DFT results

Compound; Case; Method; Remark; Energy relative to the wurtzite phase [meV per formula unit]
layered hexagonal (held flat) Al0.75Sc0.25N with Ca on 8.33% of the cation sites and Ti on 8.33% of the cation sites; stress-free, one quasi-random Al28Sc12Ti4Ca4N48 cell; r2SCAN; not checked against measurements; 92.6
Li/Si co-doped zinc-blende GaN (8.33% Li and 16.7% Si, as fractions of cation sites); stress-free, one quasi-random Ga36Si8Li4N48 cell; r2SCAN; not checked against measurements; 53.9
(B, Y)-codoped AlN in the rocksalt structure (4.17% and 4.17% of cation sites, respectively); stress-free, one quasi-random Al44B2Y2N48 cell; LDA; the same calculation in r2SCAN+rVV10 missed its lab check; 256.3
cubic rocksalt (B1) Zn₀.₆₇Mg₀.₃₃O with 8.33% calcium substitution on the cation sublattice; stress-free, one quasi-random Zn28Mg16Ca4O48 cell; HSE06 on r2SCAN+rVV10 geometries; the same calculation in r2SCAN+rVV10 missed its lab check; 80.9
AlN with dual cation substitution by Mg (6.25%) and W (2.08%) in the layered-hexagonal (h-BN-type) phase, layers held planar; stress-free, one quasi-random Al44Mg3WN48 cell; r2SCAN+rVV10; not checked against measurements; 170.1
rock salt AlN with P on 4.17% of the anion sites; stress-free, Al48P2N46 cell; r2SCAN; the same calculation in r2SCAN+rVV10 missed its lab check; 439.0
zinc blende GaN with Li on 4.17% of the cation sites and P on 4.17% of the cation sites; stress-free, one quasi-random Ga44Li2P2N48 cell; PBEsol; not checked against measurements; 34.6
(Sr, Ge)-codoped GaN in the rocksalt structure (4.17% and 4.17% of cation sites, respectively); stress-free, one quasi-random Ga44Sr2Ge2N48 cell; PBEsol; the same calculation in r2SCAN+rVV10 missed its lab check; 793.8
(Sr, Ge)-codoped AlN in the rocksalt structure (8.33% and 8.33% of cation sites, respectively); stress-free, one quasi-random Al40Sr4Ge4N48 cell; HSE06 on r2SCAN+rVV10 geometries; the same calculation in r2SCAN+rVV10 missed its lab check; 461.7
(Li, Y)-codoped ZnO in the rocksalt structure (16.7% and 16.7% of cation sites, respectively); stress-free, one quasi-random Zn32Li8Y8O48 cell; PBEsol; the same calculation in r2SCAN+rVV10 missed its lab check; 46.9